When rutile TiO2 with 4 Te for Ti in 8 formula units (one quasi-random cell, stress-free, space group P1, the ideal rutile cell's axes a ≤ b) is calculated with DFT (PBEsol) (remark: not checked against measurements; functionals give different forms of the rutile cell; undoped rutile TiO2 comes out much too soft; includes local shifts around the defects), the site-averaged Ti polar displacement δa is 0.141 Å, the average polar shift of Ti in the b direction is 0.142 Å and the average c-axis polar displacement of titanium atoms is 0.161 Å.
When perovskite CaTiO3:Zr (2 Zr_Ti per 8 f.u.) (one quasi-random cell, stress-free, space group P21, pseudocubic axes a ≤ b ≤ c) is calculated with DFT-LDA (remark: not checked against measurements; functionals give different space groups; includes local shifts around the defects), the site-averaged Ti polar displacement δa is 0.000 Å, the average polar shift of Ti in the b direction is 0.009 Å, the average c-axis polar displacement of titanium atoms is 0.000 Å and the ionic polarization calculated from formal charges is 0.5 μC cm⁻².
When rutile-structured TiO2 with 1 magnesium substituted for titanium and 1 missing oxygen atom per 8 formula units (lowest arrangement found, (110) film clamped to the lattice of IrO2, space group Cm, the ideal rutile cell's axes a ≤ b) is calculated with r2SCAN+rVV10 (remark: not checked against measurements; functionals disagree on whether it's polar; for one orientation of the dopants; undoped rutile TiO2 comes out much too soft; includes local shifts around the defects), the site-averaged Ti polar displacement δa is 0.008 Å, the average polar shift of Ti in the b direction is 0.008 Å and the average c-axis polar displacement of titanium atoms is 0.185 Å.
When anatase TiO2 with 1 Si for Ti in 8 formula units ((101) film at +2% biaxial strain, space group Cm, the ideal anatase cell's axes) is calculated with DFT (PBEsol) (remark: not checked against measurements; includes local shifts around the defects), the site-averaged Ti polar displacement δa is 0.004 Å, the average polar shift of Ti in the b direction is 0.000 Å, the average c-axis polar displacement of titanium atoms is 0.010 Å and the ionic polarization calculated from formal charges is 1.6 μC cm⁻².
When a (001) superlattice of perovskite SrTiO3 and LaAlO3 (1 and 1 cation planes in turn, stress-free, space group P4bm, pseudocubic axes a ≤ b) is calculated with DFT (PBEsol) (remark: not checked against measurements; omits the quantum motion that keeps real SrTiO3 non-polar), the site-averaged Ti polar displacement δa is 0.000 Å, the average polar shift of Ti in the b direction is 0.000 Å, the average c-axis polar displacement of titanium atoms is 0.041 Å and the ionic polarization calculated from formal charges is 0.7 μC cm⁻².
When anatase-phase TiO2 with 1 Ca substituted for Ti and 1 O atom removed in a cell of 12 formula units (lowest arrangement found, stress-free, space group Cm, the ideal anatase cell's axes a ≤ b) is calculated with DFT (PBEsol) (remark: not checked against measurements; includes local shifts around the defects), the site-averaged Ti polar displacement δa is 0.011 Å, the average polar shift of Ti in the b direction is 0.000 Å, the average c-axis polar displacement of titanium atoms is 0.009 Å and the ionic polarization calculated from formal charges is 1.8 μC cm⁻².
We ran r2SCAN+rVV10 on rutile TiO2 ((111) film strained 25% of the way to the lattice of SnO2, space group C2, the ideal rutile cell's axes a ≤ b) (remark: not checked against measurements; its symmetry isn't settled; undoped rutile TiO2 comes out much too soft) and found that its site-averaged Ti polar displacement δa is 0.000 Å, its average polar shift of Ti in the b direction is 0.000 Å, its average c-axis polar displacement of titanium atoms is 0.000 Å and its ionic polarization calculated from formal charges is 0.1 μC cm⁻².
When rutile-structured TiO2 with 2 aluminum substituted for titanium and 1 missing oxygen atom per 16 formula units (lowest arrangement found, (110) film clamped to the lattice of MoO2, space group P1, the ideal rutile cell's axes a ≤ b) is calculated with DFT-LDA (remark: not checked against measurements; the rutile cell can't hold a distortion that may lower it; functionals disagree on whether it's polar; for one orientation of the dopants; undoped rutile TiO2 comes out much too soft; includes local shifts around the defects), the site-averaged Ti polar displacement δa is 0.031 Å, the average polar shift of Ti in the b direction is 0.035 Å and the average c-axis polar displacement of titanium atoms is 0.012 Å.
We ran DFT (PBEsol) on perovskite SrTiO3:Sn (1 Sn_Ti per 8 f.u.) (stress-free, space group R3, pseudocubic axes a ≤ b ≤ c) (remark: not checked against measurements; omits the quantum motion that keeps real SrTiO3 non-polar; includes local shifts around the defects) and found that its site-averaged Ti polar displacement δa is 0.057 Å, its average polar shift of Ti in the b direction is 0.057 Å and its average c-axis polar displacement of titanium atoms is 0.057 Å.
When Al-doped anatase TiO2 with 2 Al on the Ti sublattice and 2 H at interstitial sites per 8 f.u. (lowest arrangement found, stress-free, space group P21, the ideal anatase cell's axes a ≤ b) is calculated with DFT-LDA (remark: not checked against measurements; includes local shifts around the defects), the site-averaged Ti polar displacement δa is 0.021 Å, the average polar shift of Ti in the b direction is 0.021 Å, the average c-axis polar displacement of titanium atoms is 0.000 Å and the ionic polarization calculated from formal charges is 1.4 μC cm⁻².
When rutile TiO2 with 1 Ti replaced by Al and 1 O by F in a supercell of 8 formula units (lowest arrangement found, (110) film clamped to the lattice of MoO2, space group P1, the ideal rutile cell's axes a ≤ b) is calculated with DFT-LDA (remark: not checked against measurements; undoped rutile TiO2 comes out much too soft; includes local shifts around the defects), the site-averaged Ti polar displacement δa is 0.030 Å, the average polar shift of Ti in the b direction is 0.024 Å and the average c-axis polar displacement of titanium atoms is 0.037 Å.
When anatase-phase TiO2 with 1 Ba substituted for Ti and 1 O atom removed in a cell of 8 formula units (lowest arrangement found, stress-free, space group Cm, the ideal anatase cell's axes a ≤ b) is calculated with r2SCAN+rVV10 (remark: not checked against measurements; the anatase cell is probably only metastable; the anatase cell is partly reconstructed; an anion lies between two sites, so this means little; functionals give different space groups; includes local shifts around the defects), the site-averaged Ti polar displacement δa is 0.000 Å, the average polar shift of Ti in the b direction is 0.163 Å and the average c-axis polar displacement of titanium atoms is 0.164 Å.